DFT results

Formula	Space group	Functional	Energy of formation [eV per atom]
In2B3P4As	R3m	DFT-PBEsol	-0.07